formula  space group  method  average nearest-neighbor distance around Ge (CN = 3) [Å]  average nearest-neighbor distance around Sn (CN = 3) [Å]
Sn$_2$GeSb$_6$S$_3$Te$_9$  #8  rVV10  2.825  3.008
Sn6Ge2SSe5Te2  Pm  rev-vdW-DF2  2.640  2.847